First-principles data

When a pair made of the vanadium interstitial and substitutional Au in silicon (charge +2, spin 1, about C2v symmetry, nucleus: Si with 3 Si at 2.35 to 2.39 Å, 1 V at 2.45 Å and 1 Au at 2.48 Å, 2.45 Å from the atom with the most spin, mean of 2 alike) is calculated with r2SCAN on HSE06 geometries, the net spin on the atom (in its Voronoi cell) is -0.085 electrons. When the point defect Ru_Si in 3C-silicon carbide (3C polytype, charge +1, spin 1/2, about D2d symmetry, nucleus: Si with 4 C at 1.88 to 1.89 Å, 6.17 Å from the atom with the most spin, mean of 4 alike) is calculated with DD-PBE0 on HSE06 geometries, the net spin on the atom (in its Voronoi cell) is 0.002 electrons.